Simulation summary

According to optB86b-vdW, ZnInGaHfN4 (Pm) has a computed band gap of 0.43 eV.
According to PBEsol, Sb2Te2SeS (P-1) has a volume of 28.6 Å³/atom.